| Compound | Space group | experiment | Method | Remark | Result |
|---|---|---|---|---|---|
| hcp Dy | P63/mmc | bulk modulus = 38.4 GPa (measurement temperature between 1 and 300 K) | revTPSS | - | bulk modulus B 42 GPa |
| scheelite calcium tungsten oxide | - | formation enthalpy = -387 kcal/mol (298 K) | DFT-r2SCAN | - | formation energy per atom -2.88 eV/atom |
| orthorhombic neodymium orthoferrite | - | ordered moment = 4.6 μB (orthorhombic perovskite, for Fe, neutron diffraction) | DFT (LDA) | 4f moments left out | m_spin(Fe) 2.11 μB |
| Rh2O3 | R-3c | - | DFT (LDA) | - | volume 10.1 Å³/atom |